We ran r2SCAN+SOC on n-type conduction in Au1 Cs1 F4 (Immm) and found that its Seebeck coefficient at 300 K (doping 1e+18 per cm³) is -735 μV/K, its Seebeck coefficient at 300 K (doping 1e+19 per cm³) is -536 μV/K, its Seebeck coefficient at 300 K (doping 1e+20 per cm³) is -337 μV/K and its Seebeck coefficient at 300 K (doping 1e+21 per cm³) is -134 μV/K.

We ran PBEsol+SOC on Ca1 La1 Pt1 Zn1 (Amm2) and found that its highest phonon energy is 24 meV.